DFT results

| Formula | Space group | System | Method | Result |
|---|---|---|---|---|
| monoclinic hafnium oxide | - | rhodium-on-hafnium substitution, q = +1, S = 1, approximate C1 symmetry | DD-PBE0 on HSE06 geometries | spin population summed over all Hf atoms 0.00 electrons; spin population summed over all O atoms 0.86 electrons; spin population summed over all Rh atoms 1.14 electrons |
| HfZrO$_{4}$ (HZO) | Pc, monoclinic | strontium-on-hafnium substitution adjacent to a nitrogen-on-oxygen substitution, polar orthorhombic phase, alternating Hf/Zr (001) layers, charge state 0, S = 1/2, O site coordinated by 2 Hf and 1 Zr (average distance 2.11 Å), approximately C1 symmetry | r2SCAN on HSE06 geometries | spin population summed over all Hf atoms 0.01 electrons; spin population summed over all N atoms 0.73 electrons; spin population summed over all O atoms 0.26 electrons; spin population summed over all Sr atoms 0.00 electrons; spin population summed over all Zr atoms 0.00 electrons |